First-principles data

Task: estimate the PBEsol ΔSCF on r2SCAN geometries result for an Al atom (bonded to 6 O at 1.79 to 2.27 Å; 3.9 Å into the amorphous Al2O3 from the electrode's outer plane) in a stack of Pt/a-Al₂O₃/Pt junction with (111)-oriented electrodes (remark: atoms' shifts narrowly missed their lab check; one small model of the interface; the shift's zero is unsure by a few tenths of an eV; the frozen core made Al's shifts 12% off in test molecules).
Answer: Al 2p binding energy shift relative to the average in amorphous Al₂O₃ at 3 to 5.5 Å from the metal -0.02 eV, Al 2p BE shift excluding final-state screening, referenced to the mean line of the amorphous Al₂O₃ region 3 to 5.5 Å from the metal -0.11 eV and Al 2p final-state shift vs. the mean BE in a-Al₂O₃ at 3–5.5 Å from the metal 0.09 eV

Task: estimate the r2SCAN ΔSCF on HSE06 geometries result for an Al atom (bonded to 4 O at 1.77 to 1.98 Å and 1 Si at 2.58 Å; 1.5 Å from the defect's centre; 0.2 Å into the amorphous Al2O3 from the interface) at an O vacancy (charge 0; 0.5 Å into the amorphous SiO2 from the interface) in a stack of a-Al₂O₃/a-SiO₂ stack (remark: atoms' shifts narrowly missed their lab check; one small model of the interface; the frozen core made Al's shifts 12% off in test molecules).
Answer: ΔBE (Al 2p, same atom, with defect minus without) 0.01 eV

Q: What does PBEsol ΔSCF on r2SCAN geometries give for a N self-interstitial in wurtzite AlN (P6₃mc) (charge -1, atom: Al with 5 N at 1.86 to 2.00 Å, 2.0 Å from the defect) (remark: such values missed their lab check, which had only other elements)?
A: The Al 2p XPS chemical shift relative to the defect-free host is -0.64 eV.

Task: estimate the HSE06 ΔSCF result for an Al atom (bonded to 3 O at 1.79 to 1.86 Å and 1 Al at 2.69 Å; 1.6 Å from the defect's centre; 5.4 Å into the amorphous Al2O3 from the interface) at an O vacancy (charge 0; 5.8 Å into the amorphous Al2O3 from the interface) in a stack of Al₂O₃/cation-terminated In₀.₅Ga₀.₅As(001) (remark: atoms' shifts narrowly missed their lab check; one small model of the interface; the alloy is an ordered stand-in; the frozen core made Al's shifts 12% off in test molecules).
Answer: ΔBE (Al 2p, same atom, with defect minus without) -0.87 eV